Calculated properties

formula; symmetry; case; theory; remark; result
clean (0001) surface of ruthenium; -; "N atom (in C6H18N3Ti; bonded to 2 C and Ti, and to Ru of the surface; one of 2 alike) of the adsorbed product of the step Ti(NMe2)4 → Ti(NMe2)3* + NMe2*, surface coverage 0.99 nm⁻²"; r2SCAN on r2SCAN+rVV10 geometries; the product may have lower forms; "initial-state Bader charge of N (no core hole) -1.21 e; final-state partial charge on N from Bader analysis, including the charge of the core hole -1.19 e; extra electrons in the adsorbate's Bader volumes with the core hole relative to the ground state (overestimate of charge transfer) 0.71"
amorphous GaZnO_x (Ga/Zn = 1/1); -; "Zn atom (bonded to 4 O; 3.71 Å from the defect) at an O vacancy (charge +2; the missing O was bonded to 2 Ga and 2 Zn; nearest metals Ga at 2.5 Å, Zn at 2.6 Å, Zn at 3.0 Å, Ga at 3.1 Å and Zn at 3.1 Å)"; r2SCAN meta-GGA; "such values missed their lab check; a learned potential made the glass"; "zinc-67 quadrupolar coupling C_Q -16.4 MHz; asymmetry η_Q of the quadrupole coupling tensor 0.53"
solid Cu(C9H13N2)2 (C9H13N2 has SMILES C(=C1CCC[N-]1)C1=NCCC1); -; molecular crystal in the C2/c structure, primitive cell of 4 formula units; rev-vdW-DF2; -; "ρ 1.416 g/cm^3; unique-axis cell parameter 9.863 Å"
SiF2N(CH3)2(ads) → N(CH3)2(ads) + SiF2(ads) on mixed-terminated (Co/Si) CoSi(100); -; -; harmonic transition-state theory on optB88-vdW//rev-vdW-DF2; the same calculation in rev-vdW-DF2 missed its lab check on barriers; "log10(k_f/s⁻¹) at 200 °C 4.5; log10(k_f/s⁻¹) at 300 °C 6.1; log10(k_f/s⁻¹) at 400 °C 7.2; 300 °C reverse rate constant per site at unit coverages, log10(k/s⁻¹) 10.3"
the reactant complex of the gas-phase silylation AlH(CH3)2 + Si2Cl6 → AlH(SiCl3)(CH3) + SiCl3CH3; -; singlet; ωB97X-D3(BJ); -; "silicon–carbon distance for the bond that the reaction forms 4.71 Å; MBO(Si–C) for the bond formed during the reaction 0.00"
H–Si(110) (every top-layer Si singly H-terminated); -; reaction Si-H* + SiCl4 → Si-SiCl3* + HCl, slab cell with a surface area of 1.25 nm²; HSE06-D3(BJ)//r2SCAN+rVV10; not checked against measurements; "E(adsorbed products) − E(separated reactants) 0.24 eV; reaction energy from the separated reactants to the separated products 0.47 eV; product desorption energy 0.23 eV"
GaN(10-10), with one F on each top Ga and one H on each top N; -; etch step *NH + HF(g) → F (on 1 Ga) + *NH-H (HF splitting its H-F bond), 0.99 nm² cell; HSE06-D3(BJ)//r2SCAN+rVV10; not checked against measurements; "reactant adsorption energy (negative if bound) -0.54 eV; relative energy of the product (separated reactants = 0) 0.93 eV"
pair of neutral N and V atoms in vacuum; -; lowest-energy electronic solution found, vs. two non-interacting atoms; scalar-relativistic ωB97M-V; not checked against measurements; "E_int at R = 0.8 Å 58.76 eV; E_int at R = 0.9 Å 30.38 eV; E_int at R = 1 Å 14.72 eV; E_int at R = 1.1 Å 5.728 eV; E_int at R = 1.2 Å 0.477 eV; E_int at R = 1.3 Å -2.469 eV"
β-Si3N4 (0001) surface with NH2 and NH densities of 6.0 and 6.0 nm⁻², respectively; -; reaction N-H* + Hf(OtBu)4 → N-Hf(OtBu)3* + tBuOH (first ligand exchange), lateral cell area of 1.50 nm²; ωB97M-V//r2SCAN+rVV10; r2SCAN+rVV10 missed its lab check on barriers; "E_a from the adsorbed state 0.83 eV; saddle-point energy relative to the separated reactants -0.22 eV; energy barrier of the reverse surface reaction, from adsorbed products 0.47 eV; overall barrier height, largest energy difference between any state and a later, higher one, counting desorption 0.88 eV"
fluorinated (-111) facet of m-HfO2 carrying 18.3 F per square nanometre; -; reaction Hf(py)* + 4 F* → Hf vacancy + HfF4(py)(g) (py = pyridine) at a top Hf atom (originally bonded to already come out onto the surface, 6.3 Å from its site, and has 6 F), after surface restructuring, in a cell of 1.31 nm²; r2SCAN+rVV10; "not checked against measurements; the surface has many rebuilt forms, and lower ones may exist; the surface is metastable, as it has a lower form"; E_des(etch product) 3.53 eV
exit-channel complex of the gas-phase InCl3 + Al(CH3)3 → In(CH3)Cl2 + Al(CH3)2Cl ligand exchange; -; singlet spin state; ωB97X-D3(BJ); -; "ΔS with respect to the free reactants at 298 K and 1 bar -165.0 J/(mol K); Cl···Al separation in the additional bonding contact between the reactants 2.30 Å; order of the additional chlorine-aluminum bond between the two reacting species from Mayer analysis 0.66; Σq_Hirshfeld (atoms of reactant 1) 0.02 e"
aqueous cleavage of the Si-O bond of Si(OH)3-OAl(OH)3⁻ (a cluster model of a silicate of Al) by HF; -; 3 additional explicit H₂O, etchant at 1 mol L⁻¹, associative reaction path; ωB97M-V/SMD//B3LYP-D4; "this method missed its lab check; includes the metal's uptake of water; the metal may hold too few waters; forms with a further bridge, which can be much lower, were left out"; Gibbs free energy of the product complex relative to the separated reactants at 25 °C 4.0 kJ mol⁻¹
cleavage of the Si–O bond in Si(OH)F2-OH by aqueous H3PO4; -; 3 additional explicit H₂O, etchant at 1 mol L⁻¹, associative reaction path; r2SCAN-D4/SMD//B3LYP-D4; "this method missed its lab check; in ωB97M-V/SMD it lies below a neighboring minimum, so is no barrier from that side"; Gibbs energy ΔG of transition state 2 (transfer of hydrogen) relative to the infinitely separated reactants at 25 °C 11.8 kJ mol⁻¹
formation of the neutral complex [Cu(C4H4O6)(H2O)3] from [Cu(H2O)6]²⁺ and C4H4O6²⁻ with release of 3 H2O in aqueous solution; -; ligand, in any protonation state: L-tartrate; ωB97M-V/C-PCM//B3LYP-D4 with no outer waters; the same calculation in ωB97M-V/SMD missed its lab check; binding constant expressed as log10 K at 25 °C 19.2
single Sn-for-Al substitution 2.2 Å under the mixed Al–Rh termination of RhAl(110); -; -; rev-vdW-DF2; -; "perpendicular height of tin measured from the outermost atoms of the clean surface -2.13 Å; deviation of the tin atom from the regular lattice position 0.05 Å; nearest Sn–Rh separation 2.57 Å; nearest Sn–Al separation 3.03 Å; Bader effective charge of Sn 0.72 e; largest atomic displacement in the host lattice 0.14 Å"
cubic GaSb (gallium antimonide); No. 216; interstitial helium at a (110) antiphase domain boundary, q = 0, with respect to the lowest-energy site in the bulk; PBEsol on rescaled r2SCAN geometries (VASP); not checked against measurements; "E_seg (1.1 Å from the fault midplane, coordinated by 3 Ga + 1 Sb) 0.031 eV; segregation energy at a site with 4 gallium neighbours, 3.2 Å from the fault centre -0.004 eV"
P_In defect near the interface between Al2O3 and In-terminated InP(001); -; 0.9 Å into the InP from interface 1, the upper cation-terminated (001) face of InP against Al2O3, at a site bonded to 3 O + 2 P, Fermi level at the VBM of InP, against black P and tetragonal In; HSE06 hybrid DFT; "one site in one model; a hybrid's energy for a metal is a doubtful reference; not checked against measurements"; "E_f (q = 0) 2.76 eV; E_f (q = -1) 3.85 eV"
the reaction N2* → 2 N* on Ir(111) precovered with 7.8 NH per nm²; -; 1.03 nm² cell; harmonic transition-state theory on optB88-vdW//rev-vdW-DF2; "the same calculation in rev-vdW-DF2 missed its lab check on clean surfaces' barriers; the layer rearranges into a higher form than its reference, and a lower one may exist"; "log10(k_f/s⁻¹) at 200 °C -25.9; log10(k_f/s⁻¹) at 300 °C -19.2; log10(k_f/s⁻¹) at 400 °C -14.6; 300 °C reverse rate constant per site at unit coverages, log10(k/s⁻¹) -2.5; log10 of the reactive sticking probability at 300 °C, assuming no blocking by the layer -31.8"
gas-phase dissociative ionization e⁻ + Zn(NEt2)2 → Zn(NEt2)⁺ + NEt2 + 2 e⁻; -; -; B2GP-PLYP-D3(BJ)//ωB97X-D3(BJ); not checked against measurements; thermodynamic threshold (T = 0 K) 10.26 eV
Si (Fd-3m) with B on 1.85% of the Si sites (9.2×10²⁰ cm⁻³); -; periodic array of neutral dopants, at the undoped r2SCAN lattice; r2SCAN meta-GGA; the same calculation in HSE06 missed its lab check; Δm*_opt/m*_opt due to SOC (undoped host, rigid bands, same p) 1 %
polar orthorhombic (Pca21) HfO2 with Lu on 6.25% of the cation sites and Nb on 6.25% of the cation sites; -; stress-free, one quasi-random Hf28Lu2Nb2O64 cell; r2SCAN meta-GGA; not checked against measurements; computed electronic band gap (counting any defect levels) 3.5 eV
gaseous HfCl3(OPh); -; name: trichloro(phenoxo)hafnium; binary-encounter-Bethe (BEB) theory on Hartree-Fock orbitals with an ωB97M-V threshold; "not checked against measurements; Hartree-Fock's electronic state may differ from DFT's"; "total electron ionization cross section at 10 eV 0.247 Å²; total electron ionization cross section at 12 eV 0.918 Å²; total electron ionization cross section at 15 eV 2.98 Å²; total electron ionization cross section at 20 eV 8.54 Å²; total electron ionization cross section at 30 eV 16.6 Å²; total electron ionization cross section at 50 eV 23.5 Å²"
interstitially incorporated Ag in amorphous Cu50Ta50; -; starting positions at the largest voids, after relaxation, mean over sites; RPBE on r2SCAN geometries; "the same calculation in r2SCAN missed its lab check; a learned potential made the glass; single hops understate the barrier to diffusion"; E_m of the easiest single hop 1.15 eV
the gas-phase silylation CuCl + SiH2Cl2 → Cu(SiHCl2) + HCl; -; -; r2SCAN-D4//ωB97X-D3(BJ); "not checked against measurements; the saddle lies below the separated products"; enthalpy of the singlet transition state relative to the separated reactants at 298 K 23.5 kJ mol⁻¹
low-density amorphous InGaZnO4 (5.24 g/cm³); -; O atom (bonded to 1 In, 1 Ga and 1 Zn at 1.81 to 2.13 Å), pristine, quenched model 2; HSE06 on r2SCAN geometries; "such values missed their lab check; a learned potential made the glass"; electric quadrupole coupling constant C_Q of the O-17 nucleus 6.32 MHz
CoCl(OH) → CoCl + OH (gas phase); -; -; CCSD(T)//ωB97X-D3(BJ); "not checked against measurements; spin-contaminated"; bond dissociation energy (BDE) at 0 K 4.41 eV
aqueous conversion of [ZrCl3(H2O)4]⁺ (pentagonal bipyramidal, singlet) to [ZrCl3(H2O)3]⁺ (octahedral, singlet); -; water gained or lost referenced to the liquid; LC-ωPBE-D3(BJ)/SMD//B3LYP-D4 with no outer waters; not checked against measurements; ΔG°(25 °C) 3.5 kJ mol⁻¹
bare W(110) versus amorphous Si3N4 with surface densities of 4.3 nm⁻² NH2 and 4.3 nm⁻² NH; -; "initial uptake of dichlorobis(cyclopentadienyl)hafnium after the inhibitor acetylacetone (enol) (100 Pa; a layer with a one-molecule gap in each cell wherever it stays), precursor partial pressure 10 Pa"; transition-state theory on rev-vdW-DF2//r2SCAN+rVV10 (no better than guessing on published processes); "this method missed its lab check on sticking probabilities; first steps on ideal surfaces, not a film's selectivity; one patch of a glass that a learned potential made; the reference surface relaxed to a lower form; the slab has a lower form; this approach missed its lab check on selectivity; uptake on W(110) may be too high"; log10 of the uptake selectivity for W(110) over Si3N4 (ratio of rates) at 150 °C 8.1
Al substituting for Hf paired with an O vacancy at the 180° domain wall on (100) in polar orthorhombic (Pca2₁) HfO2; -; with the tetragonal pattern reversed and the polar layers in register, charge +1, defect at (0, 0, 0) and (-0.25, -0.25, 0.25) of the non-polar parent's cell, 3-fold O site, one defect per 51 Å² of wall, wall moving with oxygen crossing the cation plane; r2SCAN on r2SCAN+rVV10 geometries; "not checked against measurements; the wall slides freely from some places; a well on the path isn't counted; uncorrected for its images' field, which can attract the wall"; "overall activation energy for the domain wall to cross the defect, easier direction 0.886 eV; overall migration barrier of the domain wall past the defect in the harder direction 1.080 eV"
bulk SiGe (F-43m) in which 3.7% of the silicon sites are occupied by phosphorus (impurity density 8.7×10²⁰ cm⁻³); -; ordered alloy, neutral dopants in a periodic supercell, undoped r2SCAN lattice parameters, without SOC; r2SCAN meta-GGA; the same calculation in HSE06 missed its lab check; "optical effective mass of the conduction electrons 0.393 m0; bare free-carrier plasmon energy 1.75 eV"
gaseous Ag(Me-amd); -; name: (N,N'-dimethylacetamidinato)silver; ωB97M-V without VV10//ωB97X-D3(BJ); not checked against measurements; static isotropic electronic polarizability α_iso 14.2 Å^3
Ir adatom on Ir(1 ML)/Cu(111), pseudomorphic; -; -; r2SCAN+rVV10; the added element's arrangement is assumed; "closest Ir separation at the diffusion saddle point (lowest-barrier hop) 2.46 Å; adatom z coordinate at the saddle point of the easiest hop, with the clean surface's topmost atom at z = 0 2.09 Å; Bader charge in the transition state (TS) of the easiest hop -0.02 e; Hirshfeld spin moment (absolute value) of the diffusing adatom at the top of the lowest hopping barrier 0.00 Bohr magnetons"